r2SCAN gives an In atom (with a share of the trapped electrons; neighbours O at 2.08, 2.17 and 2.19 Å; nearest metal Ga at 2.67 Å; 1.57 Å from the defect) at an O vacancy (charge 0; the missing O was bonded to 1 In, 1 Ga and 1 Zn; nearest metals Ga at 1.5 Å, In at 1.6 Å, Zn at 2.2 Å, Ga at 3.3 Å and Ga at 3.6 Å) in amorphous multicomponent oxide with In, Ga and Zn cations in a mole ratio of 1:4:1 (remark: such values missed their lab check, which had only other elements; a learned potential made the glass) a ¹¹⁵In C_Q of -337 MHz and a quadrupolar asymmetry parameter ηQ of 0.48. HSE06 on r2SCAN geometries predicts that an In atom (with a share of the trapped electrons; neighbours O at 2.07, 2.10 and 2.19 Å; nearest metal In at 2.92 Å; 1.41 Å from the defect) at an O vacancy (charge 0; the missing O was bonded to 4 In; nearest metals In at 1.4 Å, In at 2.0 Å, In at 2.4 Å, In at 2.5 Å and Zn at 3.3 Å) in amorphous In-Zn oxide (In:Zn = 1:1) (remark: such values missed their lab check, which had only other elements; a learned potential made the glass) has a ¹¹⁵In C_Q of -220 MHz and a quadrupolar asymmetry parameter ηQ of 0.76. r2SCAN predicts that an In atom (bonded to 5 O; 3.58 Å from the defect) at an O vacancy holding one H (charge +1; as H on metal; the missing O was bonded to 2 Ga and 1 Zn; nearest metals Ga at 1.8 Å, Zn at 1.9 Å, Ga at 2.8 Å, Ga at 3.2 Å and In at 3.5 Å) in amorphous In-Ga-Zn oxide (In:Ga:Zn = 10:1:1) (remark: such values missed their lab check, which had only other elements; a learned potential made the glass) has a ¹¹⁵In C_Q of -320 MHz and a quadrupolar asymmetry parameter ηQ of 0.15. LAK on r2SCAN geometries predicts that an In atom (neighbours O at 2.06, 2.08, 2.29 and 2.35 Å; H at 1.75 Å; nearest metal Zn at 3.14 Å; 1.75 Å from the defect) at an O vacancy holding one H (charge -1; as H on metal; the missing O was bonded to 4 In; nearest metals In at 2.1 Å, In at 2.1 Å, In at 2.5 Å, In at 2.6 Å and In at 2.8 Å) in amorphous multicomponent oxide with In, Ga and Zn cations in a mole ratio of 3:1:1 (remark: such values missed their lab check, which had only other elements; a learned potential made the glass; it may ionize in a larger cell; metals trap two of the electrons, and in HSE06 such forms are almost never as stable as charge +1; the sign means little, as η is near 1) has a ¹¹⁵In C_Q of 274 MHz and a quadrupolar asymmetry parameter ηQ of 0.94. HSE06 on r2SCAN geometries gives an In atom (with a share of the trapped electrons; neighbours O at 2.10, 2.15, 2.20 and 2.30 Å; nearest metal In at 2.84 Å; 2.21 Å from the defect) at an O vacancy holding one H (charge -1; as H on metal; the missing O was bonded to 1 In, 1 Ga and 1 Zn; nearest metals Zn at 1.9 Å, Ga at 1.9 Å, In at 2.2 Å, Ga at 3.2 Å and In at 3.7 Å) in amorphous In-Ga-Zn oxide (In:Ga:Zn = 3:2:1) (remark: such values missed their lab check, which had only other elements; a learned potential made the glass; metals trap two of the electrons, and in HSE06 such forms are almost never as stable as charge +1) a ¹¹⁵In C_Q of -322 MHz and a quadrupolar asymmetry parameter ηQ of 0.87. HSE06 on r2SCAN geometries gives an In atom (bonded to 6 O; 3.33 Å from the defect) at interstitial H (charge -1; as H on metal; nearest metals Ga at 1.6 Å, In at 2.8 Å, In at 3.1 Å, In at 3.3 Å and Ga at 3.3 Å) in amorphous multicomponent oxide with In, Ga and Zn cations in a mole ratio of 4:1:1 (remark: such values missed their lab check, which had only other elements; a learned potential made the glass; usually not the lowest form at this charge) a ¹¹⁵In C_Q of 215 MHz. LAK on r2SCAN geometries predicts that an In atom (bonded to 5 O at 2.04 to 2.23 Å) in amorphous InGaO_x (In/Ga = 2/1) (pristine, quenched model 8) (remark: such values missed their lab check, which had only other elements; a learned potential made the glass) has a ¹¹⁵In C_Q of 298 MHz. LAK on r2SCAN geometries gives an In atom (bonded to 6 O; 3.87 Å from the defect) at interstitial H (charge -1; as a hydroxyl; nearest metals Ga at 2.4 Å, Ga at 2.4 Å, Zn at 2.6 Å, Ga at 3.2 Å and Ga at 3.3 Å) in melt-quenched amorphous InGaZnO4 (quench rate 3 K/ps) (remark: such values missed their lab check, which had only other elements; a learned potential made the glass; it may ionize in a larger cell; metals trap two of the electrons, and in HSE06 such forms are almost never as stable as charge +1) a ¹¹⁵In C_Q of -254 MHz. r2SCAN predicts that an In atom (bonded to 5 O; 2.88 Å from the defect) at interstitial H (charge +1; as a hydroxyl; nearest metals Ga at 2.6 Å, Zn at 2.6 Å, In at 2.7 Å, In at 2.7 Å and In at 2.7 Å) in amorphous In-Ga-Zn oxide (In:Ga:Zn = 2:3:1) (remark: such values missed their lab check, which had only other elements; a learned potential made the glass; the structure isn't a minimum in HSE06; includes a lasting rearrangement of the glass) has a ¹¹⁵In C_Q of 186 MHz and a quadrupolar asymmetry parameter ηQ of 0.69. LAK on r2SCAN geometries predicts that an In atom (bonded to 4 O and 1 H; to 5 O without the defect; 2.02 Å from the defect) at interstitial H (charge -1; as H on metal; nearest metals Zn at 1.6 Å, In at 2.0 Å, In at 3.3 Å, In at 3.3 Å and Zn at 3.4 Å) in amorphous multicomponent oxide with In, Ga and Zn cations in a mole ratio of 5:1:6 (remark: such values missed their lab check, which had only other elements; a learned potential made the glass; usually not the lowest form at this charge) has a ¹¹⁵In C_Q of 276 MHz. LAK on r2SCAN geometries predicts that an In atom (bonded to 6 O at 2.14 to 2.25 Å) in amorphous multicomponent oxide with In, Ga and Zn cations in a mole ratio of 2:1:3 (pristine, quenched model 5) (remark: such values missed their lab check, which had only other elements; a learned potential made the glass) has a ¹¹⁵In C_Q of 113 MHz. LAK on r2SCAN geometries predicts that an In atom (bonded to 6 O at 2.07 to 2.36 Å) in amorphous InZnO_x (In/Zn = 5/1) (pristine, quenched model 4) (remark: such values missed their lab check, which had only other elements; a learned potential made the glass) has a ¹¹⁵In C_Q of -234 MHz. r2SCAN predicts that an In atom (bonded to 6 O; 3.95 Å from the defect) at interstitial H (charge +1; as a hydroxyl; nearest metals Zn at 2.3 Å, Zn at 2.4 Å, In at 2.5 Å, Zn at 2.5 Å and Zn at 2.6 Å) in amorphous InZnO_x (In/Zn = 1/2) (remark: such values missed their lab check, which had only other elements; a learned potential made the glass) has a ¹¹⁵In C_Q of 218 MHz and a quadrupolar asymmetry parameter ηQ of 0.61. LAK on r2SCAN geometries gives an In atom (bonded to 5 O; to 6 O without the defect; 4.00 Å from the defect) at an O vacancy (charge +2; the missing O was bonded to 2 In and 2 Ga; nearest metals Ga at 2.0 Å, Ga at 2.1 Å, In at 2.4 Å, In at 2.5 Å and Ga at 3.2 Å) in amorphous InGaO_x (In/Ga = 1/1) (remark: such values missed their lab check, which had only other elements; a learned potential made the glass) a ¹¹⁵In C_Q of -293 MHz. LAK on r2SCAN geometries predicts that an In atom (bonded to 5 O; 3.29 Å from the defect) at an O vacancy holding one H (charge +1; as H on metal; the missing O was bonded to 2 Ga; nearest metals Ga at 1.8 Å, Ga at 2.0 Å, Ga at 2.7 Å, In at 3.3 Å and In at 3.6 Å) in amorphous InGaO_x (In/Ga = 1/2) (remark: such values missed their lab check, which had only other elements; a learned potential made the glass) has a ¹¹⁵In C_Q of 251 MHz. HSE06 on r2SCAN geometries gives an In atom (bonded to 6 O; 3.38 Å from the defect) at an O vacancy (charge +2; the missing O was bonded to 2 In and 1 Ga; nearest metals In at 2.0 Å, In at 2.3 Å, Ga at 2.5 Å, In at 3.1 Å and In at 3.4 Å) in amorphous multicomponent oxide with In, Ga and Zn cations in a mole ratio of 2:1:1 (remark: such values missed their lab check, which had only other elements; a learned potential made the glass; includes a lasting rearrangement of the glass) a ¹¹⁵In C_Q of 180 MHz. LAK on r2SCAN geometries gives an In atom (neighbours O at 2.06, 2.13, 2.16 and 2.20 Å; H at 1.85 Å; nearest metal Zn at 3.10 Å; 1.85 Å from the defect) at an O vacancy holding one H (charge -1; as H on metal; the missing O was bonded to 4 In; nearest metals In at 1.8 Å, In at 1.9 Å, In at 2.1 Å, In at 2.8 Å and Ga at 3.7 Å) in amorphous multicomponent oxide with In, Ga and Zn cations in a mole ratio of 5:1:3 (remark: such values missed their lab check, which had only other elements; a learned potential made the glass; it may ionize in a larger cell; metals trap two of the electrons, and in HSE06 such forms are almost never as stable as charge +1) a ¹¹⁵In C_Q of 142 MHz and a quadrupolar asymmetry parameter ηQ of 0.58. r2SCAN predicts that an In atom (bonded to 6 O; to 5 O without the defect; 3.88 Å from the defect) at interstitial H (charge -1; as H on metal; nearest metals In at 1.8 Å, In at 2.3 Å, Ga at 2.4 Å, Ga at 2.6 Å and Ga at 2.9 Å) in amorphous InGaO_x (In/Ga = 3/1) (remark: such values missed their lab check, which had only other elements; a learned potential made the glass; it may ionize in a larger cell; usually not the lowest form at this charge; the sign means little, as η is near 1) has a ¹¹⁵In C_Q of 190 MHz and a quadrupolar asymmetry parameter ηQ of 0.94. HSE06 on r2SCAN geometries predicts that an In atom (bonded to 6 O; to 5 O without the defect; 3.00 Å from the defect) at interstitial H (charge -1; as a hydroxyl; nearest metals Zn at 2.4 Å, Zn at 2.5 Å, In at 2.7 Å, In at 2.8 Å and In at 3.0 Å) in amorphous In-Zn oxide (In:Zn = 2:1) (remark: such values missed their lab check, which had only other elements; a learned potential made the glass; metals trap two of the electrons, and in HSE06 such forms are almost never as stable as charge +1; includes a lasting rearrangement of the glass) has a ¹¹⁵In C_Q of -176 MHz. r2SCAN gives an In atom (bonded to 6 O; 3.45 Å from the defect) at an O vacancy (charge +2; the missing O was bonded to 1 Ga and 3 Zn; nearest metals Zn at 2.0 Å, Zn at 2.0 Å, Ga at 2.2 Å, Zn at 2.8 Å and Ga at 3.0 Å) in amorphous In-Ga-Zn oxide (In:Ga:Zn = 1:3:6) (remark: such values missed their lab check, which had only other elements; a learned potential made the glass; includes a lasting rearrangement of the glass) a ¹¹⁵In C_Q of 234 MHz and a quadrupolar asymmetry parameter ηQ of 0.31. LAK on r2SCAN geometries gives an In atom (bonded to 6 O; 2.26 Å from the defect) at an O vacancy (charge +2; the missing O was bonded to 3 In; nearest metals In at 2.2 Å, In at 2.3 Å, In at 2.4 Å, In at 3.1 Å and In at 3.2 Å) in glassy In2O3 (remark: such values missed their lab check, which had only other elements; a learned potential made the glass) a ¹¹⁵In C_Q of 189 MHz.